DFT results

When CaAu3Al7 (R-3c) is calculated with PBEsol, the density of states within about 0.4 eV of the Fermi energy is 0.340 states/eV per atom.

When lanthanum at the yttrium position (5-fold site) in Y4C5 (#55) (1 out of 16) is calculated with r²SCAN, the length of lattice vector a is 6.628 Å, the cell parameter along the b axis is 12.01 Å, the lattice parameter c is 3.686 Å and the ΔV_atom/V_atom is 1.284 %.

When cadmium at the gallium position (site 1 of 4) in Ga6P2As3Sb (#25) (1 out of 12) is calculated with HSE06, the calculated largest energy gap near the Fermi level is 0.498 eV and the calculated electronic gap between occupied and empty levels is 0.000 eV.

When InSn3 (#139) is calculated with r²SCAN, the density of states within about 0.4 eV of the Fermi energy is 0.505 states/eV per atom.